First-principles data

| crystal | system | method | remark | Bader charge of the attacked Nb [e] | Bader charge of the leaving O [e] | Bader charge of the molecule's F [e] | Bader charge of the transferred H [e] |
|---|---|---|---|---|---|---|---|
| Nb2O5 (amorphous) | reaction Nb-O + HF → Nb-F + H-O of one molecule with one Nb-O bond, in the product state after cleavage of one typical Nb–O bond (length 1.83 Å, Nb–O–Nb angle 136°, Nb center bound to 5 O, departing O to 2 Nb) | r2SCAN+rVV10 | a learned potential made the glass; other bonds change too; the attacked bond doesn't fully break | 2.85 | -1.28 | -0.72 | 0.68 |